Calculated properties

compound & case & theory & remark & E(both gaseous products desorbed) − E(both adsorbed) [eV] \\
\hline
hydroxylated monoclinic ZrO$_{2}$(001) (7.5 nm⁻² bridging OH) & etch step *Zr + *OH + HF(g) + HF(g) → *Zr-F + HF(g) + H2O(g) (HF turning OH into H2O, with a second HF as the proton's relay), cell area 1.07 nm² & HSE06-D3(BJ)//r2SCAN+rVV10 & not checked against measurements; a better way to the gas may need less & 1.83 \\